compound; symmetry; system; theory; remark; electron affinity [eV]; expt.
Ba4Ga4SnSe12(100) slab; P-421c; Se-terminated, with Ga and BaSe beneath, from the bulk band edges; HSE; -; 3.24; -
Ca3Mn2O6(101) slab; I4/mmm; MnO-terminated, with O beneath, from the bulk band edges; HSE; -; 2.10; -
KGaCr2O8(001) slab; C2/m; terminated by a half-occupied layer of K, with O beneath, from the bulk band edges; HSE; -; 2.85; -
MoO3; Pna21; (100) surface, ending in O over half a plane of O and Mo, from the bulk band edges; HSE; -; 6.23; MoO3 (Pnma): electron affinity = 6.4 eV
RbSm3F10(111) slab; Fm-3m; terminated by 3 F, with 3 F and RbSm3 beneath, from the bulk band edges; HSE; 4f levels left out; 0.81; -
ordered Ge0.3125Si0.6875(112) slab; Cm; Ge3Si5-terminated, with Ge2Si6 beneath, from the bulk band edges; r²SCAN; -; 4.19; -
Sn2Se3(101) slab; Pnma; Sn-terminated, with a half-occupied layer of Se and Se beneath, from the bulk band edges; HSE; -; 4.24; -
KYGeS4(001) slab; P21; K-terminated, with S beneath, from the bulk band edges; r2SCAN+rVV10; -; 1.57; -
BeSnSb2; I-42d; (110) surface, ending in Sb over BeSn, from the bulk band edges; r2SCAN+rVV10; -; 4.44; -
ScAlTeO6(10-12) slab; P-31c; terminated by 2 O, with 2 O and AlTe beneath, from the bulk band edges; HSE; -; 3.58; -
Ba3W2O9; R-3c; (01-12) surface, ending in O over BaO, from the bulk band edges; HSE; -; 2.08; -
Ba2MgTeO6; Fm-3m; (100) surface, ending in O over 2 Ba, from the bulk band edges; r²SCAN; -; 1.25; -
Cu3Ta7O19(10-10) slab; P63/m; terminated by a half-occupied layer of O, with 3 O beneath, from the bulk band edges; HSE; -; 3.95; -
Cu2HgSiTe2Se2(001) slab; C2; terminated by a half-occupied layer of Hg, with Te beneath, from the bulk band edges; r2SCAN+rVV10; -; 4.37; -
Pb2(SO4)F2(20-1) slab; C2/c; O2F-terminated, with Pb beneath, from the bulk band edges; HSE; -; 2.06; -
Sr2VN3; C2/c; (010) surface, ending in 2 Sr over 2 N, from the bulk band edges; r²SCAN; -; 0.54; -